Computed values

compound & case & theory & remark & Zn 1s XPS binding energy shift (initial-state approximation) referenced to the mean of all Zn sites in the defect-free film [eV] & change in the atom's initial-state Zn 1s binding energy on introducing the defect [eV] \\
\hline
low-density amorphous structure of InGaZnO$_4$ at 5.53 grams per cubic centimetre & Zn atom (bonded to 4 O; 3.88 Å from the defect) at interstitial H (charge +1; as a hydroxyl; nearest metals In at 2.6 Å, In at 2.7 Å, Zn at 2.8 Å, Zn at 3.0 Å and In at 3.1 Å) & DFT-r2SCAN & not checked against measurements; a learned potential made the glass; without the cell's charged background, about 0.2 eV higher per unit of positive charge; with the core hole its sign may differ & 0.18 & 0.00 \\